We ran HSE on F on O's site next to Zr on La's site in hexagonal La2O3 in P-3m1 (charge -1, spin 1/2, on the O site with 6 La at a mean 2.73 Å, about C1 symmetry, nucleus: La with 7 O at 2.30 to 2.92 Å, 3.68 Å from the atom with the most spin) (remark: the cell is far too small for this state; the isotropic part lacks core polarization) and found that its isotropic hyperfine constant a_iso of ¹³⁹La is 4.69 MHz and its lanthanum-139 axial hyperfine parameter b (with A∥ = a + 2b) is 6.91 MHz.